Simulation summary

r2SCAN+rVV10 run on monoclinic C6H10O5 (P21, No. 4) finished: formation energy = -0.56 eV/atom
r2SCAN meta-GGA run on tetragonal MnCrV (I4mm, No. 107) finished: mean Bader charge (V) = 0.48 e, mean Bader charge (Cr) = -0.12 e, mean Bader charge (Mn) = -0.37 e
r2SCAN meta-GGA run on tetragonal Mg4Sr2Ge3Si (P-4m2, No. 115) finished: formation energy = -0.44 eV/atom
r2SCAN meta-GGA run on cubic CuPd12Y4 (Im-3m, No. 229) finished: interband ε2 (0.5 eV) = 15, interband ε2 (0.75 eV) = 9.1, interband ε2 (1 eV) = 8.3, interband ε2 (1.25 eV) = 13, interband ε2 (1.5 eV) = 23, interband ε2 (2 eV) = 24
r2SCAN meta-GGA run on trigonal PuKRbF6 (P-31c, No. 163) finished: site moments (Pu) = 3.51 μB
r2SCAN+rVV10 run on NbSeCl (R3m) finished: mean Bader basin volume (Nb) = 14.2 Å³, mean Bader basin volume (Se) = 25.8 Å³, mean Bader basin volume (Cl) = 22.9 Å³
r2SCAN meta-GGA run on tetragonal zinc diarsenide (I4122, No. 98) finished: quadrupole coupling size (As) = 112 MHz, highest NQR line (As) = 63.4 MHz
r2SCAN meta-GGA run on monoclinic Ir2RuLa6 (P21/c, No. 14) finished: mean Bader basin volume (La) = 29.6 Å³, mean Bader basin volume (Ru) = 29.1 Å³, mean Bader basin volume (Ir) = 35.5 Å³
r2SCAN meta-GGA run on Rh4Ga3Si (I4/mmm) finished: mean interband ε2 from 800 to 2500 nm = 17
r2SCAN meta-GGA run on orthorhombic Pt2Co2V3 (Cmmm, No. 65) finished: field gradient Vzz (Co) = 2.82 ×10²¹ V/m², field gradient's asymmetry (Co) = 0.47, quadrupole coupling size (Co) = 28.7 MHz, highest NQR line (Co) = 6.00 MHz
r2SCAN+U run on orthorhombic MoY2O5 (Pnma, No. 62) finished: electrons per atom (filled shells, Y 4d) = 1.2, band centre from the valence band top (filled shells, Y 4d) = -4.27 eV, electrons per atom (filled shells, Mo 4d) = 3.7, band centre from the valence band top (filled shells, Mo 4d) = -3.83 eV, electrons per atom (filled shells, O 2p) = 4.9, band centre from the valence band top (filled shells, O 2p) = -3.74 eV
r2SCAN meta-GGA run on rhombohedral Sc8CTe4Se3 (R-3m, No. 166) finished: interband ε2 (0.5 eV) = 30, interband ε2 (0.75 eV) = 27, interband ε2 (1 eV) = 18, interband ε2 (1.25 eV) = 12, interband ε2 (1.5 eV) = 12, interband ε2 (2 eV) = 6.8